[HSE] monoclinic zirconium dioxide (space group P21/c), H_{i}–H_{i} complex, charge -1, spin 1/2, about C1 symmetry, nucleus: Zr with 7 O at 2.08 to 2.26 Å, 3.24 Å from the atom with the most spin (remark: this charge is never the stable one): Voronoi spin population of the atom = 0.133 electrons, s-orbital spin population in the atom's PAW sphere = 0.008 electrons, net p-electron spin within the atom's projector augmented-wave sphere = 0.001 electrons, N_d↑ − N_d↓ in the atom's PAW sphere = 0.092 electrons, f component of the site's PAW-sphere spin magnetisation = 0.001 electrons
[r2SCAN + Boltzmann transport with a constant mean free path] tetragonal CaRu2As2 (space group I4/mmm), crystal structure from r2SCAN (remark: not checked against measurements): transverse ordinary magnetoresistance Δρ/ρ_0 (three-axis mean, B × mean free path = 100 T·nm) = 0.39 %, transverse ordinary magnetoresistance Δρ/ρ_0 (three-axis mean, B × mean free path = 1000 T·nm) = 15 %, longitudinal orbital MR ratio [ρ(B) − ρ(0)]/ρ(0) at Bℓ = 100 T nm, three-axis mean = 0.14 %, longitudinal orbital MR ratio [ρ(B) − ρ(0)]/ρ(0) at Bℓ = 1000 T nm, three-axis mean = 5.2 %
[r2SCAN molecular dynamics] clean W(100) surface, one impact of a neutral 25 eV He atom, perpendicular impact on a slab at 0 K, lateral offsets of 0.81 Å from an uppermost W and 1.67 Å from W lying 1.5 Å below the top, depth positive below the highest host atom (remark: one trajectory, not a mean): slab kinetic energy at 12.5 fs = 0.60 eV, slab kinetic energy at 14.6 fs = 0.62 eV, slab kinetic energy at 22.4 fs = 1.79 eV, slab kinetic energy at 27.5 fs = 3.25 eV, slab kinetic energy at 30.2 fs = 4.72 eV, slab kinetic energy at 41.2 fs = 6.67 eV
[r2SCAN-D4//ωB97X-D3(BJ)] gas-phase dissociation BBr3(NCMe) → BBr3 + MeCN, NCMe: acetonitrile (remark: not checked against measurements): 0 K bond dissociation energy = 0.49 eV
[PBE0-D3(BJ)] the gas-phase reaction SnMe(NMe2)3 + HF → SnF(NMe2)3 + CH4 (remark: not checked against measurements): enthalpy of reaction at 298 K = -79.2 kJ/mol, reaction entropy at 298 K and 1 bar = -3 J/(mol K)
[ωB97M-V/SMD//B3LYP-D4 with 12 explicit outer waters] H⁺ release from aqueous [MgCl(H2O)5]⁺ to form dissolved [MgCl(OH)(H2O)4] (remark: this method missed its lab check; the method's mean absolute error on like measurements is 1.6 log units): acidity constant pK_a at 25 °C = 11.0, Δ_rG° at 25 °C = 63.1 kJ/mol
[B3LYP-D4/C-PCM] the first transition state in the aqueous oxidation of the Si-Si bond of SiH(OSiH3)2-SiH3 (a cluster model of silicon's native oxide) by peracetic acid, 3 further explicit waters, etchant at 1 mol/L, multistep oxidation; at this point: Si-O forms and 2 H transfers: d(Si–Si) for the bond to the leaving group = 2.365 Å, imaginary frequency (absolute value) = 533 1/cm, length of the forming Si–O bond = 1.935 Å, entering group–reaction centre–leaving group angle = 91 °
[RPBE on rescaled rev-vdW-DF2 geometries] one P atom replacing one Al atom 4.0 Å under the Al-terminated (110) face of Al3Ti (remark: the same calculation in rev-vdW-DF2 missed its lab check on pure metals): ΔE for host + PH3(g) → host with P in place of one Al + 3/2 H2(g) + Al(s) = -0.46 eV
[B2GP-PLYP-D3(BJ)//ωB97X-D3(BJ)] gaseous Zr(NEt2)⁺, triplet, rearranged, cation of: (diethylamido)zirconium (remark: the singlet is spin-contaminated, so the true gap is probably about twice this): E(singlet) − E(triplet) = 0.21 eV
[r2SCAN ΔSCF on r2SCAN+rVV10 geometries] clean (100)-oriented TiN surface, C atom (bonded to 2 H and 2 C; 3.2 Å above the adsorbate-free surface's top heavy atom) of intact adsorbed butanal, θ = 0.86 nm⁻² (remark: not checked against measurements): initial-state part of the C 1s shift (relative to C bonded to 2 H and 2 C in gaseous butanal, 1.50 and 1.52 Å from its heavy neighbours, after adding the adsorbate-free surface's work function) = -1.23 eV
[LDA] AlN (wurtzite), Mg content 8.33% and V content 4.17% of cation sites, cell and ions relaxed to zero stress, single Al42Mg4V2N48 SQS cell (remark: the same calculation in r2SCAN+rVV10 missed its lab check): kt² = 8.8 %
[HSE] sapphire (aluminum oxide), vacancy-assisted diffusion of substitutional Be on Al sites, path: the lowest for long-range travel within one plane, charge -4 (remark: the pair may not be bound; a rival form or path lies close; not checked against measurements): lowest principal value of the elastic dipole difference, saddle point minus orientation-averaged ground state (positive = expansive) = -1.8 eV, intermediate principal value of the saddle-point elastic dipole tensor relative to the orientation-averaged ground state (positive = expansive) = 8.4 eV, largest eigenvalue of ΔP_ij = P_ij(saddle) − ⟨P_ij(ground state)⟩ averaged over orientations (positive for lattice expansion) = 19.7 eV
[r2SCAN + T-matrix and Boltzmann transport] zincblende aluminium phosphide, Sn_{Al} center, charge state +1, free-carrier scattering neglected (remark: this method missed its lab check on dopants that give free carriers; the defect's scattering is probably a little low): κ_ph (T = 300 K, n_def = 1 × 10¹⁷ cm⁻³) = 105 W/(m K), κ_ph (T = 300 K, n_def = 1 × 10¹⁸ cm⁻³) = 102 W/(m K), phonon thermal conductivity at 300 K and a defect density of 1 × 10¹⁹ cm⁻³ = 84.4 W/(m K), lattice thermal conductivity at 300 K for a defect concentration of 1 × 10²⁰ cm⁻³ = 46.5 W/(m K), lattice thermal conductivity (LTC) with 1 × 10^21 defects/cm^3 at T = 300 K = 15.6 W/(m K)
[B3LYP-D4/C-PCM] F⁻-mediated aqueous-phase reaction of H2O with the silicon cluster model Si(SiH3)2(OH)-SiH3 that breaks the Si–Si bond, 3 additional explicit water molecules, 1 M etchant, direct pathway without adduct formation (remark: this method missed its lab check): Gibbs free energy increase at 25 °C between the two points that define the ωB97M-V barrier = 93.9 kJ/mol
[r2SCAN-D4/SMD//B3LYP-D4] reaction in water of the HF2⁻ anion with the silicon nitride model compound Si(NHSiH3)F2-NHSiH3 to break the Si–N bond, associative pathway, 3 additional explicit waters, etchant concentration 1 mol/L (remark: this method missed its lab check): Gibbs free energy of the third intermediate (adduct) relative to the separated reactants at 25 °C = -32.6 kJ/mol, free energy ΔG of the fourth reaction intermediate referenced to infinitely separated reactants (adduct, 25 °C) = -36.2 kJ/mol, TS4 Gibbs energy ΔG referenced to the separate reactants at 25 °C (Si–N bond rupture) = -24.5 kJ/mol, relative Gibbs energy of the post-reaction complex (25 °C, separated reactants as zero) = -73.9 kJ/mol
[PBEsol ΔSCF on r2SCAN+rVV10 geometries] clean (110)-oriented GaAs surface, O atom (in O2; bonded to O, and to As of the surface) of reacted O3 (split into O2 (on As and Ga) and O (on Ga)), θ = 0.74 nm⁻² (remark: its lab check passed, but had no case like this; other products may be lower; less sure, as electrons probably drifted into a level that the hole pulls down): oxygen 1s ionisation energy referred to the adsorbate-free surface's vacuum level after calibration against a single measured line = 536.44 eV
[ωB97M-V/SMD//B3LYP-D4] second TS in the aqueous Ga-Sb bond-breaking reaction between HBr and the Ga(OH)2(H2O)-SbH2 cluster model of GaSb, 3 further explicit waters, etchant at 1 mol/L, its parts already together, direct path with no adduct; at this point: Ga-Br forms and Ga-Sb breaks: Wiberg bond index of the Ga–Sb bond to the leaving group = 0.71, intrinsic atomic orbital (IAO) charge on the Ga center = 0.99 e, charge of the departing Sb atom in the intrinsic atomic orbital basis = 0.69 e, Wiberg bond index of the forming Ga–Br bond = 0.48
[scalar-relativistic PBE0] C + Xe system (two neutral atoms in free space), lowest-energy electronic solution found, head-on encounter, energy as E_CM (remark: not checked against measurements): minimum approach distance at an energy of 1000 eV = 0.4399 Å, minimum approach distance at an energy of 3000 eV = 0.2775 Å
[r2SCAN molecular dynamics] monolayer of MoSe2, recoil ejection of Se from the surface, kick along the outward normal to the Se atom, which has 3 Se-Mo bonds to the surface and is outermost, 1.51 nm² cell at 0 K (remark: not checked against measurements): estimated outward kinetic energy of the ejected Se atom after a recoil of 6.272 eV = 0.23 eV, estimated outward kinetic energy of the ejected Se atom after a recoil of 8.21 eV = 2.28 eV
[r2SCAN+rVV10//rev-vdW-DF2] P2_ad → 2 P_ad on Mo(321) (remark: not checked against measurements): reaction energy with each species adsorbed separately = -1.67 eV
[r²SCAN] amorphous In-Ga-Zn oxide (In:Ga:Zn = 5:1:6), O atom (bonded to 4 In; 3.40 Å from the defect) at an O vacancy holding one H (charge -1; as H on metal; the missing O was bonded to 4 In; nearest metals In at 1.7 Å, In at 2.2 Å, In at 2.3 Å, In at 2.6 Å and In at 3.7 Å) (remark: not checked against measurements; a learned potential made the glass; it may ionize in a larger cell; metals trap two of the electrons, and in HSE06 such forms are almost never as stable as charge +1; without the cell's charged background, about 0.2 eV higher per unit of positive charge; with the core hole its sign may differ): initial-state chemical shift of the O 1s binding energy from its mean in the defect-free film = -0.23 eV, O 1s binding energy shift in the initial-state approximation, relative to the same atom without the defect = -0.30 eV
[r2SCAN ΔSCF on r2SCAN+rVV10 geometries] clean Co(0001) surface, C atom (bonded to H and 2 C, and to Co of the surface; one of 2 alike) of intact adsorbed pyrrole, θ = 1.19 nm⁻² (remark: its lab check passed, but had no case like this): Fermi-referenced C 1s XPS binding energy calibrated to a single measured peak = 284.39 eV
[r2SCAN on HSE06 geometries] AlN (aluminum nitride), Cl_{N} center, charge -1, spin 1/2, about Cs symmetry, nucleus: N with 4 Al at 1.87 to 1.92 Å, 3.65 Å from the atom with the most spin, mean of 2 alike (remark: in a test radical the isotropic part was over 25% off the all-electron value): isotropic part of the nitrogen-14 hyperfine tensor = 16.2 MHz, axial part b of the ¹⁴N hyperfine interaction (A∥ = a_iso + 2b) = 1.30 MHz
[r²SCAN] A-type lanthana, O_{i}–H_{i} complex, most stable configuration of each charge state (remark: not checked against measurements): defect relaxation volume in charge state +1 at E_F = E_VBM = 20.5 Å³, ΔV_rel (q = +1, E_F = E_C) = 20.8 Å³, change in formation energy per unit tensile biaxial strain in the (001) plane for charge state +1 with the Fermi level at the valence band maximum = -137 meV/%, rate of change of the formation energy with uniaxial-stress tensile strain along [100], q = +1, Fermi energy at the valence band edge, lowest value over orientations = -44 meV/%, maximum strain derivative of the defect formation energy over orientations, uniaxial tension along [100], charge state +1, Fermi level at the VBM = 8 meV/%
[HSE06 on r2SCAN geometries] a-GaZnO (Ga:Zn = 1:1), O atom (bonded to 1 Ga and 3 Zn at 1.95 to 2.15 Å), no defects, quench #1 (remark: such values missed their lab check; a learned potential made the glass): electric quadrupole coupling constant C_Q of the O-17 nucleus = -2.03 MHz
[r2SCAN+rVV10//rev-vdW-DF2] the reaction CH2CHCHCH2* + O* → CH2CHCHCH* + OH* on Ru(10-15) (remark: not checked against measurements): reaction energy with each species adsorbed separately = 0.64 eV
[DD-RSH-CAM] 2H-WSe2 (space group P63/mmc), Si on Se's site: d_NN(Si–W) at q = 0 = 2.40 Å, magnitude of the Si displacement from its lattice site for defect charge 0 = 0.28 Å, d_NN(Si–W) at q = -1 = 2.46 Å, magnitude of the Si displacement from its lattice site for defect charge -1 = 0.07 Å
[r2SCAN+rVV10] layered hexagonal (held flat) GaN with Y on 8.33% of the cation sites, clamped to the wurtzite phase's (0001) plane at -2% biaxial strain, one quasi-random Ga44Y4N48 cell (remark: not checked against measurements): unit-cell edge length a = 3.167 Å, c-axis lattice parameter = 5.591 Å
[r2SCAN+rVV10] bridged organosilica glass (SiCOH) with 25% CH2 and 75% O bridges (simulated as Si32C16O48H32), one CH4 molecule, energetically preferred site in one glass model, centered 2.81 Å from the nearest atom of the unperturbed network, closest approach H–H at 2.49 Å, guest at rest (remark: the glass is a bond-switching model): maximum guest harmonic frequency in the frozen-host approximation = 3120 1/cm, 2nd largest harmonic wavenumber of the guest species with the host immobilized = 3110 1/cm, rigid-host harmonic frequency ω of guest mode 3 (in descending order of frequency) = 3110 1/cm, rigid-host harmonic frequency ω of guest mode 4 (in descending order of frequency) = 2990 1/cm, rigid-host harmonic frequency ω of guest mode 5 (in descending order of frequency) = 1550 1/cm, rigid-host harmonic frequency ω of guest mode 6 (in descending order of frequency) = 1550 1/cm
[HSE06 on r2SCAN+rVV10 geometries] wurtzite-type Al0.75Sc0.25N containing Si at 12.5% of cation sites and charge-balancing cation vacancies at 4.17% of cation sites, stress-free, single Al28Sc12Si6N48 special quasirandom structure, collective polarization reversal through the hexagonal-BN-like intermediate (remark: not checked against measurements): ferroelectric switching barrier = 178.4 meV per formula unit
[ωB97M(2) with measured sublimation enthalpies and rev-vdW-DF2's formation energy of the solid] the reaction Co(CH2CHCH2)(CO)3(g) + 2 Al(CH3)2Cl(g) → CoAl(s) + Al(CH3)Cl2(g) + CH3CHCH2(g) + 3/2 C2H4(g) + 3 CO(g) + H2(g) (remark: the same calculation in ωB97M-V missed its lab check): enthalpy of reaction at 298 K = 3.86 eV
[HSE] β-silicon nitride, O_{i}–V_{Si} complex, charge +3, spin 1/2, about C1 symmetry, nucleus: N with 1 N at 1.36 Å and 2 Si at 1.77 to 1.83 Å, 1.36 Å from the atom with the most spin: net p-electron spin within the atom's projector augmented-wave sphere = 0.062 electrons